Simulation summary

With r2SCAN+rVV10, we obtain for 2H-WSe2 (P63/mmc) with Te on 6.25% of the Se sites (2.0×10²¹ cm⁻³) (bulk layered crystal, periodic array of neutral dopants, at the undoped r2SCAN+rVV10 lattice, site symmetry 3m) (remark: not checked against measurements) an average first-shell distance around tellurium of 2.700 angstrom, a Te off-center displacement of 0.17 angstrom and an avg. NN bond length of the replaced host atom (undoped) of 2.533 angstrom.